With HSE06, we obtain for Cu replacing Al (Cu<sub>Al</sub>) in ordered Ga<sub>0.75</sub>Al<sub>0.25</sub>P [P-43m, cubic] (an ordered alloy, with the pure elements as reservoirs) (remark: not checked against measurements) a formation energy with Fermi level in mid gap of 2.24 eV, a most stable charge with Fermi level in mid gap of -2 e, a formation energy with Fermi level at valence band top (charge 0) of 3.02 eV, a formation energy with Fermi level at valence band top (charge -1) of 3.51 eV and a formation energy with Fermi level at valence band top (charge -2) of 4.53 eV.